Computed values

tetragonal ScTa₄Fe₅ (110) (P4/mmm), thickness t = 6.4 Å by HSE06 → mean density of states in a window of roughly ±0.2 eV centred on EF 0.469 states/eV per atom, spin polarization around the Fermi energy 13.31 %, highest spin moment of any atom 2.565 μ_B
orthorhombic Ca₂MnSe₃ (Cmcm), Cu_{Mn}, 1/6 substitution by r2SCAN → substitution energy 1.5 eV
FePtNi2 (I-4m2) by PBEsol → C13 189.0 GPa, C33 324.0 GPa, C44 126.8 GPa, highest spin moment of any atom 2.911 μ_B, Voigt-Reuss-Hill Poisson ratio ν_VRH 0.314
rhombohedral ordered Hf₁.₅Zr₀.₅C (R-3m), vanadium on the Hf site, 1/12 substitution by PBEsol → mean density of states in a window of roughly ±0.4 eV centred on EF 0.546 states/eV per atom
hexagonal triiron silicide (0001) (P6₃/mmc), thickness t = 4.1 Å by v2-sregTM → work function Φ 5.0 eV
hexagonal Mg₂PdGa₃ (10-10) (P6₃/mmc), thickness t = 13.6 Å by PBEsol → mean density of states in a window of roughly ±0.2 eV centred on EF 0.266 states/eV per atom
orthorhombic SrScPO (Pmc2₁) by DD-r2SCANH → theoretical widest gap in the density of states around EF 2.681 eV, theoretical gap between the highest occupied and lowest unoccupied levels 2.681 eV
tetragonal Zr₄NiAg (101) (P4/mcc), thickness t = 8.2 Å by WC → work function Φ 3.0 eV
trigonal In₃NP₂ (P3m1), neutral V_{N} (site 2 of 2), periodic cell with 36 atoms by r2SCAN → mean radial shift ⟨Δr⟩ of the defect's first neighbours (negative if inward) 0.149 Å, max. displacement of host atoms 0.312 Å
triclinic ordered ReS₁.₅Se₀.₅ (P-1) by rev-vdW-DF2 → reciprocal of the direction-averaged inverse hole effective mass 1.175 mₑ
LaAuS2 (Pbcm), P substituting for S (5-fold site), 1 in 16 by TM → M_tot per cell 0.997 μ_B, highest spin moment of any atom 0.152 μ_B
orthorhombic ScZrZn₂ (010) (Cmcm), thickness t = 14.0 Å by PET-OMAD-S (machine-learned potential) → surface energy 1.5 J m⁻²